Simulation summary

r2SCAN predicts that hexagonal HoPtAs in P6₃/mmc, No. 194 has a CIELAB lightness of 71, a colour parameter a* of 2, a yellowness (b*) of 2 and a CIELAB chroma C* of 3. r²SCAN+U gives monoclinic Na₄Co₃PaO₈ in C2/m, No. 12 a mh* along b of 0.70 m0 and a hole effective mass along the a axis of 1.2 m0.